DFT results

With ωB97X-D3(BJ), we obtain for the gas-phase reaction Ru(C2H5)Cp(CO)2 + Si(OH)3(Si(OH)3) → Ru(Si(OH)3)(C2H5)(CO)2 + Si(OH)3(cyclo[CHCHCHCHCH]) (second reactant: a molecular model of an oxygen vacancy, which is an Si-Si bond; surface modeled: silica) a singlet TS entropy with respect to the isolated reactants (step 2 of 2, 298 K, 1 bar) of -238.8 J/(mol K) and a ΔE_ZPE (separated reactants → transition state of singlet step 2 of 2) of 7.1 kJ/mol. With ωB97X-D3(BJ), we obtain for the gas-phase ligand exchange Ti(CH3)2Cp2 + AlH3 → TiH(CH3)2Cp + AlH2Cp a singlet TS entropy with respect to the isolated reactants (step 1 of 2, 298 K, 1 bar) of -162.3 J/(mol K) and a ΔE_ZPE (separated reactants → transition state of singlet step 1 of 2) of 12.3 kJ/mol. Calculations on the ligand-exchange pathway from Ir(CH₂CHCH₂)(CO)₃ + Zn(C₂H₅)₂ to Ir(C₂H₅)(CO)₃ + Zn(CH₂CHCH₂)(C₂H₅) in the gas phase with ωB97X-D3(BJ) yield a S(TS) − S(reactants) at 298 K and 1 bar, singlet path, reactants at infinite separation of -191.8 J/(mol K) and a ΔZPE‡ (singlet path, relative to separated reactants) of 0.6 kJ/mol.